Simulation summary

## stannite Cu2ZnSiTe4 (I-42m)
r²SCAN results
average volume per atom: 27 A^3/atom